Simulation summary

| Crystal | Space group | Case | Functional | Remark | Formation enthalpy [eV atom⁻¹] |
|---|---|---|---|---|---|
| NaPbSi | P63/mmc | - | r2SCAN | - | 0.15 |
| MgSnO3 | R32 | - | MACE-MPA-0 (machine-learned potential) | - | -2.23 |
| Y2ScInN4 | R3m | - | SCAN | doubtful: it includes the strain energy of another functional's geometry | -1.52 |
| PbSi3C2Ge2 | Pm | - | r2SCAN | - | 0.37 |
| In4N3P | Pmm2 | - | SevenNet-0 (machine-learned potential) | - | 0.10 |
| WMoSe2Te2 | P3m1 | - | MACE-MPA-0 (machine-learned potential) | doubtful: it includes the strain energy of another functional's geometry | -0.38 |
| TiCrAlC | P3m1 | ordered, space group P3m1, 33% unlike pairs | PBE | doubtful: it includes the strain energy of another functional's geometry | -0.46 |
| cadmium metastannate | Pca21 | - | vdW-DF2 | doubtful: it includes the strain energy of another functional's geometry | -1.37 |